Computed values

According to DFT (r2SCAN), LaYCo (space group Immm, no. 71) (-0.8% [100] uniaxial strain) has a first-shell La bond distance (max.) of 2.600 Å and a mean lateral strain ε_lat of 0.203 %.